{"formula": "CsRbSe", "sg": "P4/nmm", "xc": "PET-OMAD-S (machine-learned potential)", "lowest ω_opt(Γ) (< 0 if imaginary) [cm⁻¹]": 29.34}
{"formula": "Ti3RePd2", "sg": "P4/mmm", "xc": "PBEsol", "bulk modulus [GPa]": 187}
{"formula": "Nb₃TiC₂Ge₂", "sg": "P3m1", "xc": "optB88-vdW", "density of states within about 0.2 eV of the Fermi energy [states/eV per atom]": 0.511}
{"formula": "NaAgS", "sg": "P6₃/mmc", "xc": "PET-OMAD-S (machine-learned potential)", "lowest ω_opt(Γ) (< 0 if imaginary) [cm⁻¹]": 51.56}
{"formula": "PdSi", "sg": "P4/nmm", "expt.": "PdSi (Pnma): formation enthalpy = -54 kJ/mol", "xc": "LDA", "E_f [eV/atom]": -0.6}
{"formula": "AuIn", "sg": "P63/mmc", "expt.": "AuIn (phase not stated): formation enthalpy = -10.8 kcal/mol, or -0.234 eV/atom (298.15 K)", "xc": "r2SCAN", "E_f [eV/atom]": -0.3}
{"formula": "Hf2MoIn", "sg": "P4/mmm", "case": "at 6 GPa", "xc": "HSE06", "computed VBM–CBM gap [eV]": 0.0}
{"formula": "Cs₂NaInBr₆", "sg": "Fm-3m", "xc": "sX-LDA", "computed VBM–CBM gap [eV]": 2.7}
{"formula": "In₂Al₄P₃Sb₃", "sg": "P3m1", "case": "on the lattice of In2Ga4P3Sb3", "xc": "PBEsol", "remark": "without LO-TO splitting", "top zone-centre optical mode [cm⁻¹]": 442}
{"formula": "BaFeSeO₆", "sg": "P312", "xc": "r2SCAN", "remark": "doubtful", "orientationally averaged effective hole mass (harmonic average) [m_e]": 3.081, "maximum spin magnetic moment on a single atom [μB]": 1.709}
{"formula": "ordered SrSe₀.₅Te₀.₅", "sg": "P4/mmm", "xc": "r2SCAN", "E_f [eV/atom]": -2.2}
{"formula": "BiGaAlAs₃", "sg": "C222₁", "xc": "HSE06", "volume [Å^3/atom]": 27}